Crystal; Symmetry; Case; Theory; Minimum F–Te interatomic distance in charge state +1 [angstrom]; Minimum F–Te interatomic distance in charge state -1 [angstrom]
α-TeO2; P41212; interstitial F; HSE06; 1.84; 2.25